DFT results

PBE predicts that BiAu3 (100) (space group Pmmn) (11.6 Å thick) has a surface energy σ of 0.63 J m⁻². LDA gives beta1-ZnNi (110) (11.5 Å thick) (remark: doubtful) a density of states N(E) averaged over approximately EF ± 0.2 eV of 0.358 states/eV per atom.